Simulation summary

4H-metallic silver (-2% biaxial strain in the (0001) plane) was studied in GFN1-xTB (tight binding), where its frequency of the lowest Γ-point optical mode (negative values denote imaginary frequencies) equals 39.76 1/cm.
Within HSE06 hybrid DFT, ZrRuTe [F-43m] (+1.6% uniaxial strain along [111]) is found to have a volume of 20 Å³ per atom.
TaRe2MoP4 [P3m1] was studied in SCAN, where its formation energy per atom equals -0.4 eV/atom.
L12 Pt3Ag was studied in r2SCAN meta-GGA (remark: without LO-TO splitting), where its highest-frequency Γ mode without LO–TO splitting equals 198 1/cm.